Calculated properties

* GaN(10-10) passivated with one NH2 group on every outermost Ga and one H atom on every outermost N, band of the Si-N stretch of NH bonded to Ga and Si (mixed with the skeletal bend at Si bonded to three C and N; one mode per cell) at the reacting site after the step N-H* + SiMe3(NMe2) → N-SiMe3* + HNMe2, A_cell = 1.0 nm²: DFT-PBEsol (remark: another conformer than in r2SCAN+rVV10; the product may have lower forms) avg. bond length (stretching bonds) 1.744 Å
* m-hafnium oxide, La–F complex (La_Hf–F_O), charge state -2, at the O site coordinated by 3 Hf at 2.04–2.14 Å: DFT (r2SCAN) net atomic charge from Bader analysis for one O atom 2.4 Å from the center of the defect -1.29 e, net atomic charge from Bader analysis for one Hf atom 2.4 Å from the center of the defect 2.43 e, net atomic charge from Bader analysis for one Hf atom 2.5 Å from the center of the defect 2.17 e, net atomic charge from Bader analysis for one O atom 2.6 Å from the center of the defect -1.33 e, net atomic charge from Bader analysis for one O atom 2.7 Å from the center of the defect -1.35 e, q_Bader(O) for one atom 2.9 Å from the defect center (lower of 2 distinct values at this distance) -1.34 e
* Fe_Mo-V_Te defect pair in a free-standing 2H-MoTe2 monolayer: hybrid DFT (HSE06) (remark: such sites, shapes and spins missed their lab check) d(Fe–Te) to the nearest neighbour at q = -2 2.58 Å, Bader charge on Fe (q = -2) 0.52 e
* gas-phase dissociative electron attachment e⁻ + Mg(EtCp)(NH2) → Mg(EtCp) + NH2⁻: r2SCAN-D4//ωB97X-D3(BJ) (remark: not checked against measurements) thermodynamic threshold (T = 0 K) 2.82 eV
* amorphous 2:1:3 indium-gallium-zinc oxide, Zn atom (neighbours O at 1.94, 1.96, 2.01 and 2.10 Å; nearest metal Zn at 2.90 Å; 2.44 Å from the defect) at interstitial H (charge +1; as a hydroxyl; nearest metals Zn at 2.4 Å, Zn at 2.4 Å, In at 2.5 Å, In at 2.6 Å and In at 2.7 Å): LAK ΔSCF on r2SCAN geometries (remark: not checked against measurements; a learned potential made the glass; without the cell's charged background, about 0.2 eV higher per unit of positive charge) E_B(Zn 2p) − ⟨E_B(Zn 2p, defect-free film)⟩ 0.35 eV
* CoSi2 (cobalt disilicide) in Fm-3m, no. 225, cubic fluorite phase, [211] tensile loading, zero lateral and shear stresses: DFT (r2SCAN) (remark: past the first instability in r2SCAN) transverse strain along [01-1] at 10% tensile strain -6.0 %, transverse strain along [01-1] at 11.2% tensile strain -6.9 %, transverse strain along [01-1] at 11.9% tensile strain -7.2 %, transverse strain along [01-1] at 12.5% tensile strain -7.5 %, transverse strain along [01-1] at 13.8% tensile strain -8.0 %, transverse strain along [01-1] at 15% tensile strain -8.3 %
* polar orthorhombic (Pca21) HfO2 with Mg on 3.12% of the cation sites and compensating vacancies on 1.56% of the O sites, (001) layer under equibiaxial strain of +2%, one Hf31MgO63 special quasi-random cell, domain-wall-free switching with interchange of spacer and polar sublayers: DFT (LDA) (remark: not checked against measurements) ΔE_sw (switching barrier) 24.8 meV per formula unit, E_reversed − E_initial (dopants fixed in place) 13.6 meV per formula unit, spontaneous polarisation along c, taken as half the switched charge 48.1 μC/cm²
* a single Au adatom at an A step (with a square microfacet) of Os(0001): transition-state theory on r2SCAN+rVV10 (remark: this method missed its lab check on barriers) ledge-diffusion hop rate per path along the step bottom at 25 °C 5700 s⁻¹, ledge-diffusion hop rate per path along the step bottom at 100 °C 320000 s⁻¹, ledge-diffusion hop rate per path along the step bottom at 250 °C 3.3e+07 s⁻¹, ledge-diffusion hop rate per path along the step bottom at 400 °C 4.2e+08 s⁻¹
* reaction W((CH3)3CN)2(N(CH3)2)2(g) + 2 NH3(g) → W(s) + 3 HN(CH3)2(g) + 3 CH3NCH2(g): RPBE//rev-vdW-DF2 (remark: this method missed its lab check, putting depositions too far uphill) reaction energy from total electronic energies 3.92 eV, ΔG at 200 °C with each gas at 1 bar 1.26 eV, ΔG at 300 °C with each gas at 1 bar 0.76 eV, ΔG at 400 °C with each gas at 1 bar 0.26 eV
* low-density a-InGaZnO4 (ρ = 4.75 g/cm³), O atom (bonded to 3 Ga; 2.75 Å from the defect) at an O vacancy (charge 0; the missing O was bonded to 2 In and 1 Ga; nearest metals In at 1.5 Å, Ga at 1.7 Å, Zn at 2.5 Å, In at 2.7 Å and Ga at 3.0 Å): DFT (r2SCAN) (remark: such values missed their lab check; a learned potential made the glass; includes a lasting rearrangement of the glass) C_Q(¹⁷O) 5.36 MHz, electric field gradient asymmetry parameter 0.38
* OH-covered a-Ta2O5 with 4.7 OH nm⁻², reaction O-H* + O-TaCl4* → (O)2TaCl3* + HCl (later ligand exchange; following O-H* + TaCl5 → O-TaCl4* + HCl; the grafted Ta is bonded to one O of the surface; one surface proton has also moved), lateral cell area of 1.27 nm²: rev-vdW-DF2//r2SCAN+rVV10 (remark: not checked against measurements; may be largely strain; one patch of a glass that a learned potential made) ΔE_rxn (separated products) 0.49 eV, energy change of reaction up to the adsorbed products 0.46 eV
* clean Ag(111) surface after uptake of 13.9 Br atoms/nm², removal of one surface atom as Ag(g), A = 0.86 nm² per surface cell: rev-vdW-DF2//r2SCAN+rVV10 (remark: not checked against measurements; a rebuilt layer, which a real surface needn't reach; an upper bound) minimum removal energy over the sites sampled, any ligands coming from the surface 2.67 eV
* rocksalt magnesium oxide, Ti–Ga complex (Ti_Mg–Ga_Mg), charge 0, spin 1/2, about C2v symmetry, nucleus: Ga with 4 O at 2.08 to 2.24 Å, part of the defect, 2.62 Å from the atom with the most spin: PBEsol on HSE06 geometries (remark: this charge is never the stable one; the isotropic part lacks core polarization) ⁶⁹Ga isotropic hyperfine coupling -875 MHz, b(⁶⁹Ga) (axial hf term, A∥ = a + 2b) 1.93 MHz
* reaction AlH(N(CH3)3)* → Al(N(CH3)3)* + H* on Al/Cu-terminated θ-CuAl2(101): r2SCAN+rVV10//rev-vdW-DF2 (remark: this method puts whole depositions too far uphill) reaction energy with each species adsorbed separately -0.35 eV
* Mo (molybdenum) in Im-3m, no. 229, defect pair of copper and off-center fluorine, each replacing one molybdenum atom,, separated by 3.72 Å, their lattice sites by 4.46 Å, 3 host atoms adjacent to both, 5 Mo around F, 108-site supercell: DFT (r2SCAN) (remark: this method missed its lab check on indium's pairs in Cu and Ag; may include binding to the vacancy beside F; the interaction reaches far, so further shells and periodic images may matter) E_b (positive if bound) 0.087 eV
* TaN (tantalum nitride) in P-6m2, no. 187, Pd diffusion via vacancies, substitutional on the N site, paired with V_N: PBEsol on r2SCAN geometries (remark: not checked against measurements; activation energies built on it missed their lab check) migration barrier within the (001) plane 3.59 eV, upper-bound activation energy for migration in three dimensions 4.64 eV, highest transition-state energy among the impurity hops, referenced to the ground-state impurity–vacancy complex 1.07 eV
* amorphous 2:1:1 indium-gallium-zinc oxide, In atom (neighbours O at 2.09, 2.10, 2.10, 2.14 and 2.17 Å; nearest metal Zn at 3.02 Å; 4.47 Å from the defect) at an O vacancy holding one H (charge 0; as H on metal; the missing O was bonded to 1 In, 1 Ga and 1 Zn; nearest metals Ga at 1.7 Å, Zn at 1.9 Å, In at 2.5 Å, In at 3.7 Å and In at 3.9 Å): LAK on r2SCAN geometries (remark: not checked against measurements; a learned potential made the glass; it may ionize in a larger cell; the isotropic part lacks core polarization; this form is never the stable one in HSE06) a_iso(¹¹⁵In) 44.0 MHz, A_min(¹¹⁵In) (hyperfine principal value of smallest magnitude) 41.8 MHz, ¹¹⁵In hyperfine interaction along the principal axis of second-strongest coupling 42.1 MHz, ¹¹⁵In hyperfine interaction along the principal axis of strongest coupling 48.2 MHz
* In-Zn-O in the amorphous phase (In:Zn at. ratio 1:2), O atom (bonded to 1 In and 3 Zn; to 1 In and 2 Zn without the defect; 3.61 Å from the defect) at an O vacancy with two H 4.1 and 4.2 Å away (charge 0; as two H on metals; the missing O was bonded to 4 In; the metals nearest to the vacant site are In at 2.3 Å, In at 2.6 Å, In at 2.6 Å, In at 2.8 Å and Zn at 3.0 Å): HSE06 on r2SCAN geometries (remark: such values missed their lab check; a learned potential made the glass) C_Q(¹⁷O) -1.33 MHz
* F-terminated Si0.5Ge0.5(100)-(2×1) surface with one F per dimer atom, etch step (*Ge)(*Si)(*SiF)GeF + F(g) → (*Si)(*SiF)GeF2 + *Ge• (F• breaking the Ge-Ge back bond), at a site where one Ge atom starts bonded to F at 1.74, Si at 2.40, Si at 2.47, Ge at 2.44 Å, 1.22 nm² cell: r2SCAN+rVV10 (remark: its electronic state is in doubt; one random arrangement of the alloy) r(Ge–F) for the newly formed bond, product 1.74 Å
* periodic (001) heterostructure of alternating BaTiO3 and BaZrO3 perovskite layers, 1 and 1 cation planes in turn, stress-free, space group Amm2, pseudocubic axes a ≤ b, single domain at 0 K and fixed strain: DFT-PBEsol (remark: the same calculation in r2SCAN+rVV10 missed its lab check; the cell is polar, so this may be a frozen ferroelectric's response; its symmetry isn't settled) smallest eigenvalue of the static dielectric tensor 31.0, second-largest eigenvalue of the total (electronic + ionic) dielectric tensor 38.7, largest principal static dielectric constant 63.0
* 4H-SiC in P63mc, C on Si's site next to a vacancy of Si, on the hexagonal site of Si and the hexagonal site of Si, net spin 1 μB at charge +1 and 0 μB at charge 0: HISS (remark: the same atoms are lower as another defect; may be a broken-symmetry spin state; the spin is unsure; this method missed its lab check) (0/1+) defect level above the top of the valence band 0.55 eV, (0/1+) defect level below the bottom of the conduction band 3.13 eV
* hydroxylated α-cristobalite SiO2(101) (single silanols, 4.9 OH/nm²), reaction O-H* + Pd(acac)2 → O-Pd(acac)* + Hacac (first ligand exchange), lateral cell size 1.63 nm²: transition-state theory on HSE06-D3(BJ)//r2SCAN+rVV10 with a ωB97M-V cluster correction (remark: r2SCAN+rVV10 missed its lab check on barriers; the products lie above the transition state) decadic logarithm of the unimolecular rate constant (s⁻¹) for reaction of the adsorbed complex at 100 °C -1.7, decadic logarithm of the unimolecular rate constant (s⁻¹) for reaction of the adsorbed complex at 200 °C 1.3, decadic logarithm of the unimolecular rate constant (s⁻¹) for reaction of the adsorbed complex at 300 °C 3.3, decadic logarithm of the unimolecular rate constant (s⁻¹) for reaction of the adsorbed complex at 400 °C 4.6
* adsorbed MoO2Cl2 on clean ZrN(100), non-dissociative adsorption, θ = 0.73 nm⁻²: vdW-DF2 (remark: the same calculation in r2SCAN+rVV10 missed its lab check) E_ads (negative for stable adsorption) -5.64 eV
* the gas-phase protolysis BCl3 + CH3SH → BCl2SCH3 + HCl: transition-state theory with Eckart tunneling on ωB97M-V//ωB97X-D3(BJ) (remark: this method missed its lab check on rates) log10 P_rxn (per collision, T = 100 °C, high-pressure limit) -14.2, log10 P_rxn (per collision, T = 200 °C, high-pressure limit) -12.3, log10 P_rxn (per collision, T = 300 °C, high-pressure limit) -10.9, log10 P_rxn (per collision, T = 400 °C, high-pressure limit) -9.9
* elementary step SiH2I2* → SiHI2* + H* on the Co/Si-terminated CoSi(100) surface precovered by 1.3 iPr-amd nm⁻², 1.56 nm² cell, iPr-amd: N,N'-diisopropylacetamidinate: harmonic transition-state theory on optB88-vdW//rev-vdW-DF2 (remark: the same calculation in rev-vdW-DF2 missed its lab check on clean surfaces' barriers) decadic logarithm of the forward rate coefficient in s⁻¹ at 200 °C 11.3, decadic logarithm of the forward rate coefficient in s⁻¹ at 300 °C 11.6, decadic logarithm of the forward rate coefficient in s⁻¹ at 400 °C 11.9, log10(reaction probability per collision from the gas) at 300 °C, site blocking by the layer ignored 0.0
* interstitial Ga atom in the vicinity of the a-Al2O3/a-InGaZn4O7 interface, 4.6 Å from interface 2 in a-Al2O3, bonded to 4 O for q = +3 and to 1 O for q = +1: hybrid DFT (HSE06) (remark: one site in one model; one charge is only metastable; includes a wider rearrangement of the stack; the defect moves or rebonds away from this site; not converged with the cell's size; its depth differs with its charge; this method missed its lab check) E(+3/+1) − E_V, with E_V of amorphous Al2O3 3.69 eV, (+3/+1) charge transition level below the CBM of amorphous Al2O3 1.74 eV
* In-Zn-O in the amorphous phase (In:Zn at. ratio 5:1), In atom (bonded to 5 O; 3.41 Å from the defect) at interstitial H (charge -1; as H on metal; nearest metals Zn at 1.8 Å, In at 2.0 Å, In at 3.3 Å, In at 3.3 Å and In at 3.4 Å): HSE06 on r2SCAN geometries (remark: such values missed their lab check, which had only other elements; a learned potential made the glass; usually not the lowest form at this charge) C_Q(¹¹⁵In) 236 MHz
* grain boundary diffusion of C along the Σ5 (310)[001] symmetric tilt grain boundary in fcc Ir: RPBE (remark: the same calculation in r2SCAN missed its lab check) sum of migration energy along [001] and any defect formation energy 0.70 eV, sum of migration energy along [1-30] and any defect formation energy 0.96 eV, change in diffusion activation energy from bulk to boundary (direction of lowest activation energy) -0.79 eV, activation energy in the easiest direction minus the bulk value, plus the segregation energy -2.48 eV
* Si(111), with one F on each top Si atom, after adsorbing 5.2 F per nm², 1.15 nm² cell: RPBE//r2SCAN+rVV10 (remark: a rebuilt layer, which a real surface needn't reach; r2SCAN+rVV10 missed its lab check on level shifts) ΔE_vac vs. the unmodified surface (referenced to the potential deep in the slab) -0.23 eV
* polar orthorhombic (Pca21) HfO2 with Gd on 6.25% of the cation sites and compensating vacancies on 1.56% of the O sites, (001) layer under equibiaxial strain of -3%, one Hf30Gd2O63 special quasi-random cell, domain-wall-free switching with interchange of spacer and polar sublayers: HSE06 on r2SCAN+rVV10 geometries (remark: 4f levels left out) calculated E_gap (at the transition state) 5.25 eV
* amorphous 3:2:1 indium-gallium-zinc oxide, In atom (neighbours O at 2.11, 2.20, 2.21, 2.25 and 2.40 Å; H at 1.85 Å; nearest metal Ga at 3.16 Å; 1.85 Å from the defect) at interstitial H (charge -1; as H on metal; nearest metals In at 1.8 Å, In at 1.9 Å, In at 2.7 Å, In at 3.0 Å and Zn at 3.2 Å): DFT (r2SCAN) (remark: such values missed their lab check, which had only other elements; a learned potential made the glass; usually not the lowest form at this charge) C_Q(¹¹⁵In) -248 MHz, electric field gradient asymmetry parameter 0.68
* monoclinic (P21/c) Hf0.5Zr0.5O2 with Al on 3.12% of the cation sites and H on 1.56% of the anion sites, stress-free, one quasi-random Zr16Hf15AlO63H cell: DFT (LDA) (remark: not checked against measurements) calculated E_gap (counting any defect levels) 3.62 eV